{"formula": "BaZrNi8Sn2", "sg": "Cmmm", "xc": "PBE", "cell volume per atom [A^3/atom]": 15.9}